Relaxed structures from a DFT study of the aqueous cleavage of the Si-N bond of Si(NHSiH3)2(NH2)-NH2 (a cluster model of silicon nitride) by OH⁻ with N(CH3)4⁺; 3 further explicit waters, its parts already together

They can include metastable forms and fragments. Learned potentials proposed many of the starting structures.

The reactants' complex (4 C, 31 H, 5 N, 4 O and 3 Si atoms, singlet), relaxed in B3LYP-D4 in a continuum of water:
47
pbc="F F F"
N -0.551 2.409 -3.173
Si 0.388 1.507 -2.055
N -0.559 1.582 -0.606
Si -2.284 1.727 -0.506
N 0.647 -0.032 -2.781
Si 1.998 -1.102 -2.665
N 1.975 2 -1.569
O -0.536 1.071 3.343
C -1.072 -2.41 -0.547
N -0.895 -2.564 0.933
C 0.428 -1.988 1.341
C -0.942 -4.019 1.294
C -1.997 -1.84 1.646
O 2.848 0.717 0.923
O 1.587 2.357 2.572
O 0.484 4.045 0.889
H -0.884 3.341 -2.933
H -0.338 2.354 -4.167
H -0.119 1.179 0.223
H -2.657 1.578 0.924
H -2.739 3.055 -0.983
H -3.009 0.692 -1.289
H -0.145 -0.405 -3.305
H 2.273 -1.546 -1.275
H 3.246 -0.473 -3.173
H 1.697 -2.299 -3.49
H 2.712 1.982 -2.275
H 2.038 2.881 -1.058
H -1.235 1.369 2.744
H -1.001 -1.347 -0.798
H -2.054 -2.809 -0.824
H -0.277 -2.971 -1.051
H 1.221 -2.533 0.815
H 0.537 -2.1 2.426
H 0.449 -0.93 1.064
H -0.809 -4.112 2.378
H -1.915 -4.421 0.991
H -0.132 -4.534 0.764
H -1.856 -1.967 2.725
H -1.943 -0.779 1.382
H -2.956 -2.265 1.329
H 2.097 2.748 3.296
H 2.583 1.062 0.042
H 2.405 1.345 1.576
H 0.935 3.441 1.566
H 0.294 1.592 3.059
H 0.063 3.41 0.28

The products' complex (4 C, 31 H, 5 N, 4 O and 3 Si atoms, singlet), relaxed in B3LYP-D4 in a continuum of water:
47
pbc="F F F"
N 3.254 0.353 0.514
Si 1.735 0.943 -0.125
N 1.932 2.299 -1.211
Si 3.201 2.67 -2.311
N 1.201 -0.351 -1.157
Si 0.645 -0.246 -2.779
N 1.13 -3.67 -0.059
O -0.72 3.476 0.951
C -2.802 0.406 1.896
N -2.829 -0.304 0.575
C -1.807 -1.402 0.578
C -2.51 0.667 -0.521
C -4.19 -0.886 0.348
O 0.767 1.34 1.078
O 2.536 -2.084 1.807
O 0.697 -0.362 3.126
H 3.961 0.078 -0.168
H 3.7 0.937 1.222
H 1.236 3.034 -1.078
H 4.027 1.452 -2.502
H 2.678 3.109 -3.633
H 4.099 3.759 -1.831
H 1.167 -1.28 -0.74
H -0.449 0.743 -2.968
H 1.713 0.131 -3.746
H 0.129 -1.584 -3.175
H 0.132 -3.482 -0.175
H -0.157 4.201 1.255
H 1.203 -4.619 0.314
H -1.804 0.831 2.042
H -3.558 1.2 1.877
H -3.029 -0.32 2.685
H -2.052 -2.104 1.383
H -0.822 -0.956 0.741
H -1.838 -1.907 -0.395
H -3.25 1.476 -0.495
H -2.556 0.136 -1.478
H -1.502 1.06 -0.351
H -4.19 -1.404 -0.618
H -4.408 -1.591 1.159
H -4.922 -0.069 0.344
H 0.696 0.299 2.372
H -0.13 2.652 0.996
H 2.033 -2.604 1.124
H 2.832 -1.258 1.34
H 1.529 -3.702 -1.001
H 1.293 -1.066 2.791

An intermediate (4 C, 31 H, 5 N, 4 O and 3 Si atoms, singlet), relaxed in B3LYP-D4 in a continuum of water:
47
pbc="F F F"
N 1.433 -0.005 -1.187
Si 1.038 1.174 0.092
N -0.608 1.314 0.717
Si -1.827 2.446 0.316
N 2.328 2.076 0.887
Si 3.06 1.658 2.378
N 0.85 2.51 -1.189
O 1.314 -0.164 1.342
C -3.022 -3.34 -1.21
N -2.303 -2.203 -0.55
C -3.163 -1.634 0.538
C -1.016 -2.697 0.039
C -2.013 -1.137 -1.565
O 4.158 0.113 -1.532
O 3.232 2.681 -2.556
O -0.203 -1.029 3.32
H 1.131 0.235 -2.131
H 1.171 -0.971 -1.003
H -0.858 0.667 1.463
H -3.006 2.174 1.185
H -1.44 3.87 0.532
H -2.298 2.36 -1.095
H 2.613 2.962 0.477
H 3.997 2.773 2.721
H 3.898 0.426 2.358
H 2.134 1.537 3.538
H 0.691 3.45 -0.822
H 0.132 2.348 -1.897
H 2.024 -0.777 1.113
H -3.226 -4.108 -0.454
H -2.381 -3.744 -2.002
H -3.959 -2.96 -1.633
H -2.619 -0.813 1.017
H -3.374 -2.426 1.265
H -4.093 -1.266 0.089
H -1.249 -3.465 0.786
H -0.405 -3.119 -0.767
H -0.497 -1.853 0.505
H -1.384 -1.57 -2.352
H -2.964 -0.789 -1.983
H -1.488 -0.317 -1.063
H 3.166 0.027 -1.359
H 4.542 0.3 -0.662
H 2.349 2.633 -2.064
H 3.689 1.862 -2.277
H 0.055 -0.505 4.092
H 0.39 -0.703 2.582

An intermediate (4 C, 31 H, 5 N, 4 O and 3 Si atoms, singlet), relaxed in B3LYP-D4 in a continuum of water:
47
pbc="F F F"
N 2.241 -1.5 2.519
Si 0.835 -0.96 1.603
N 0.834 0.642 0.908
Si 0.441 2.083 1.753
N -0.452 -2.08 1.202
Si -1.896 -2.271 2.115
N 1.832 -1.602 -0.055
O -0.027 -0.348 3.013
C -3.41 0.844 -2.775
N -2.198 0.813 -1.895
C -1.51 2.144 -1.944
C -1.257 -0.251 -2.374
C -2.606 0.511 -0.484
O 2.178 1.351 -1.993
O 4.301 0.421 1.934
O 4.015 0.113 -0.677
H 2.137 -1.591 3.528
H 2.778 -2.296 2.179
H 2.934 0.844 -1.52
H 1.225 2.317 2.996
H 0.76 3.214 0.832
H -0.997 2.232 2.106
H -0.38 -2.664 0.373
H -2.69 -3.34 1.441
H -1.679 -2.721 3.517
H -2.77 -1.07 2.176
H 2.694 -1.042 -0.26
H 1.248 -1.542 -0.893
H 0.169 -0.763 3.861
H -3.092 1.067 -3.8
H -4.087 1.624 -2.406
H -3.897 -0.138 -2.73
H -2.208 2.91 -1.586
H -0.626 2.102 -1.3
H -1.215 2.346 -2.98
H -0.385 -0.256 -1.713
H -0.959 -0.018 -3.402
H -1.773 -1.218 -2.331
H -1.701 0.463 0.132
H -3.273 1.307 -0.137
H -3.124 -0.455 -0.475
H 2.115 -2.583 0.017
H 1.219 0.791 -0.024
H 4.261 0.327 0.932
H 3.586 -0.193 2.233
H 4.76 -0.229 -1.191
H 1.65 0.667 -2.428
